DFT results

Task: estimate the r2SCAN result for In2WN4 (space group R-3).
Answer: density 6.66 g/cc, energy above the convex hull of competing phases 54 meV per atom and atomisation energy per atom 4.76 eV per atom